Computed values

the reaction Ti(Cp)* → Ti* + (Cp)* on Si/Ti-terminated Ti5Si3(0001) | rev-vdW-DF2 | Ti-C bond length in the transition state (breaking bond) 3.25 Å | magnitude of the imaginary frequency at the transition state in the rigid-slab approximation 121 cm-1 | ΔE_ZPE‡ for the forward reaction -0.08 eV
decomposition of Ti(CH3)Cl3* to TiCl3* + CH3* on C54-structured TiSi2(111) with Si termination and a precoverage of 3.7 N(CH3)2/nm², surface cell area 1.36 nm² | rev-vdW-DF2 (remark: the barrier may be far too high, as the path may not begin at the reactant's lowest pose) | Ti-C bond length in the transition state (breaking bond) 3.05 Å | magnitude of the imaginary frequency at the transition state in the rigid-slab approximation 61 cm-1 | q_Bader(ads) at the TS -0.84 e | ΔE_ZPE‡ for the forward reaction 0.03 eV